Calculated properties

According to r2SCAN meta-GGA, V_O in a-In-Ga-Zn-O (In:Ga:Zn = 5:1:3) (sample #4, 168 atoms) (remark: a learned potential made the glass; not checked against measurements) has an all-O-site mean energy relative to the global minimum found, q = +2, each site only locally optimized of 1.71 eV and a standard deviation of the energy over all O sites at charge +2, each only locally relaxed of 0.74 eV. At the r2SCAN+rVV10 level, individual Re atom on free-standing graphene with a pore-6 defect (six atoms of one ring removed), its 6 edge atoms each decorated with a single H (as-landed position, N_sheet = 72 with PBC) shows a WF, atom side of 4.24 eV. At the HISS level, near-interface As_In in an Al2O3/InAs(001) stack with an In-terminated InAs surface (6.8 Å into the InAs from interface 1, the upper cation-terminated (001) face of InAs against Al2O3, at a site bonded to 4 As, Fermi level at the VBM of InAs, against grey As and tetragonal In) (remark: one site in one model; a hybrid's energy for a metal is a doubtful reference; not checked against measurements) shows a ΔHf (q = +2) of 1.13 eV, a ΔHf (q = +1) of 1.68 eV and a ΔHf (q = 0) of 2.37 eV. According to r2SCAN meta-GGA, the H–Ge complex (H_i–Ge_Si) in beta-Si3N4 (defect charge of -1) (remark: such values missed their lab check) has a ΔEB(N 1s) relative to the perfect crystal (initial state, mean of 2 atoms 3.3 Å from the defect centre) of -0.43 eV and an initial-state ΔBE(Si 2p) vs. defect-free crystal (single atom at r = 3.3 Å from defect center) of -0.67 eV.